| Crystal | Space group | Functional | Formation energy from the elements [eV/atom] |
|---|---|---|---|
| GdMoO₄Cl | C2/m, monoclinic | DFT-PBE | -2.52 |
| NaB3S | P4/mbm | DFT-PBE | -0.35 |
| Mn₂Ta₂O₉ | P1, triclinic | DFT-r2SCAN | -2.55 |
| Cs₂CrCl₄ (cesium tetrachlorochromate(II)) | C2/c, monoclinic | r2SCAN+U | -1.88 |